compound & space group & case & expt. & theory & result \\
\hline
21R-SiC & R3m & +1.2% isotropic strain within the (0001) plane & unstrained SiC (21R, R3m): a = 3.073, c = 52.78 Å (300 K); unstrained SiC (4-layer polytype, P63mc): density 3.19 g/cm³ (ceramic, sintered, mixed 4H/6H, powder with 0.22 wt% O) & DFT-PBE & lattice constant a 3.132 Å; lattice constant c 53.02 Å; density 3.104 g/cm³; mean distance to the nearest neighbour 1.902 Å; shortest distance from Si to its first shell of neighbours 1.900 Å; longest distance from Si to its first shell of neighbours 1.914 Å \\
trigonal MnZn$_5$O$_6$ & P3m1 & uniaxial strain ∥ [11$\bar{2}$0]: +3% & - & DFT-PBE & lattice constant a 3.299 Å; lattice constant c 15.85 Å; density 5.202 g/cm³; mean distance to the nearest neighbour 2.015 Å; shortest distance from Mn to its first shell of neighbours 2.036 Å; longest distance from Mn to its first shell of neighbours 2.049 Å \\